Calculated properties

crystal; space group; functional; remark; calculated band-gap energy [eV]
TlBi2O4Br; P4/nbm, #125; DFT-HSE06; -; 2.26
Cs2PdO2; Cmcm; DFT-PBE; -; 0.54
HoAu4; P21/m; DFT-PBE; 4f levels left out; 0.00
CsGaTe2; Immm; DFT-HSE06; -; 1.81
Na3Al5P6; P31m; DFT-HSE06; -; 2.17
CuScSe2; P3m1, #156; HSEsol; -; 1.51
MnSbO4; P-1, #2; DFT-HSE06; -; 2.83
K3(B12H12)I; R-3m, #166; G0W0 with spin-orbit coupling; -; 7.23
BeSiN2; P21/m; DFT-PBE; -; 3.11
Pb2CdWO6; Fm-3m; DD-r²SCANH with spin-orbit coupling; -; 3.45
CaVMoO6; Cm, #8; DFT-r2SCAN; -; 0.48
PbCl2-type zirconium diantimonide; -; DFT-r2SCAN; -; 0.00